{"formula": "Ti2CuAl3", "sg": "R-3m", "case": "+0.75% biaxial strain in the (11-20) plane", "xc": "PBEsol+SOC", "total magnetic moment per atom [μ_B/atom]": 0.09}
{"formula": "GaRbGeBr6", "sg": "P312", "xc": "LAK", "calculated smallest valence-to-conduction band gap at the same k-point [eV]": 2.702}
{"formula": "Zn2ScLa", "sg": "P4/mmm", "xc": "HSE06", "E_f [eV/atom]": -0.33}
{"formula": "ZnMg5S2Se2Te2", "sg": "P1", "xc": "r²SCAN", "E_f [eV/atom]": -1.26}
{"formula": "wurtzite MgSe", "sg": "P63mc", "case": "(10-10)-plane biaxial strain: -4.5%, cell clamped out of plane", "xc": "GGA-PBEsol", "remark": "without LO-TO splitting", "highest-frequency Γ mode without LO–TO splitting [1/cm]": 323}
{"formula": "NiTiZr2", "sg": "P4/mmm", "xc": "HSE06", "DOS within ~0.2 eV of EF [states/eV per atom]": 0.727, "average Fermi velocity [10⁵ m/s]": 4.230}
{"formula": "In3Zr6C2As", "sg": "Cm", "xc": "r²SCAN", "DOS within ~0.4 eV of EF [states/eV per atom]": 0.450, "Γ-point frequency of the computational cell's topmost phonon branch [1/cm]": 525.8, "formation energy referenced to the R3m phases of Zr2InAs and Zr2InC [meV/atom]": 61.43}
{"formula": "AlCoRu", "sg": "Cmcm", "case": "(001)-plane biaxial strain: +1.6%, cell clamped out of plane", "xc": "GGA-PBEsol", "DOS within ~0.2 eV of EF [states/eV per atom]": 0.905, "spin polarization P close to the Fermi level [%]": -19.15, "largest on-site spin moment [Bohr magnetons]": 1.623, "energy difference ΔE with respect to the unstrained lattice [meV/atom]": 9.206, "average in-plane stress (tensile positive) [GPa]": 7.073}
{"formula": "Al2ScN3", "sg": "P-6m2", "case": "-1.5% [1-100] uniaxial strain", "xc": "MGGAC", "calculated smallest valence-to-conduction band gap at the same k-point [eV]": 3.523}
{"formula": "TaB3", "sg": "C2/m", "xc": "r²SCAN+rVV10", "E_f [eV/atom]": -0.47}
{"formula": "Cd3MgSe2Te2", "sg": "Cmm2", "xc": "PBEsol+D3", "effective mass of electrons [m_e]": 0.10}
{"formula": "V2Ta3N5", "sg": "P-6m2", "xc": "SevenNet-0 (machine-learned potential)", "elastic stiffness constant C44 [GPa]": 24.46, "ν (Hill average)": 0.377, "longitudinal acoustic velocity (polycrystalline average) [km s⁻¹]": 5.718, "S-wave velocity of the polycrystalline material [km s⁻¹]": 2.538, "ΘD (elastic) [K]": 393.1}
{"formula": "Al3GaN4", "sg": "P63mc", "xc": "r²SCAN", "Γ-point frequency of the computational cell's topmost phonon branch [1/cm]": 750.2, "formation energy referenced to the P63mc phases of AlN and GaN [meV/atom]": 2.278}
{"formula": "HfBi2CaO6", "sg": "R3", "case": "(0001)-plane biaxial strain: -3.6%, cell clamped out of plane", "xc": "MN15", "calculated smallest valence-to-conduction band gap at the same k-point [eV]": 5.996, "energy difference ΔE with respect to the unstrained lattice [meV/atom]": 37.02, "average in-plane stress (tensile positive) [GPa]": -12.46}
{"formula": "Ga2Si2O7", "sg": "C2/m", "xc": "mBJ", "effective mass of electrons [m_e]": 0.46}
{"formula": "Mg2CdSn2Te5", "sg": "R3m", "case": "on the lattice of Mg2CdZn2Te5", "xc": "HSE06", "calculated energy band gap [eV]": 0.44}
{"formula": "MoV4", "sg": "R-3m", "case": "at p = 8 GPa", "xc": "PET-OMAD-S (machine-learned potential)", "average volume per atom [Å^3/atom]": 12.8}
{"formula": "CuPtZr4", "sg": "P4/mmm", "xc": "GGA-PBEsol", "average volume per atom [Å^3/atom]": 19.1}
{"formula": "BiIn2SbS6", "sg": "Pmn21", "xc": "RS-DDH", "calculated smallest valence-to-conduction band gap at the same k-point [eV]": 2.484}
{"formula": "Al4AsS3", "sg": "I4/mmm", "case": "+3.6% uniaxial strain along [001]", "xc": "r²SCAN", "calculated energy band gap [eV]": 0.00}
{"formula": "Be2SnSiAs4", "sg": "I-4", "case": "+1.6% biaxial strain in the (110) plane", "xc": "HISS", "calculated smallest valence-to-conduction band gap at the same k-point [eV]": 1.837, "energy difference ΔE with respect to the unstrained lattice [meV/atom]": 5.943, "average in-plane stress (tensile positive) [GPa]": 2.875}
{"formula": "CdTe", "sg": "Pmmn", "xc": "GGA-PBEsol", "lowest zone-center optical phonon frequency (negative if imaginary) [1/cm]": 22.41, "isotropic average of the lattice thermal conductivity tensor at 300 K [W m-1 K-1]": 1.195, "mean κ_lat of the monoisotopic crystal at T = 300 K [W m-1 K-1]": 1.202, "experiment": "CdTe (sphalerite, F-43m): thermal conductivity = 5.85 W/(m K) (300 K)"}
{"formula": "PtTiZr2Si4", "sg": "Pm", "xc": "GGA-PBEsol", "bulk elastic modulus [GPa]": 153}
{"formula": "L12 YAl3", "xc": "TM", "average volume per atom [Å^3/atom]": 18.8}
{"formula": "In3Rh2Sc3", "sg": "P-62m", "xc": "WC", "DOS within ~0.2 eV of EF [states/eV per atom]": 0.667}
{"formula": "ZnIn2Te2Se2", "sg": "C2", "xc": "TASK", "directionally averaged hole effective mass (harmonic mean) [m_e]": 0.316}
{"formula": "L21 GaCo2Ti", "case": "(001)-plane biaxial strain: +4.5%, cell clamped out of plane", "xc": "r²SCAN-L", "calculated energy band gap [eV]": 0.00}
{"formula": "ZrSiP2", "sg": "Pm", "xc": "BEEF-vdW", "E_f [eV/atom]": -0.75}
{"formula": "Ga2InAsSb2", "sg": "P3m1", "xc": "MS2", "DOS within ~0.2 eV of EF [states/eV per atom]": 0.064}
{"formula": "Cd2Zn3O5", "sg": "R-3m", "xc": "GGA-PBEsol", "E_f [eV/atom]": -1.23}
{"formula": "CuIn4AlS8", "sg": "P-42m", "xc": "PET-OMat-S (machine-learned potential)", "E_f [eV/atom]": -0.63}
{"formula": "Ag2Au4Y", "sg": "I4/mmm", "xc": "SG4", "DOS within ~0.2 eV of EF [states/eV per atom]": 0.553}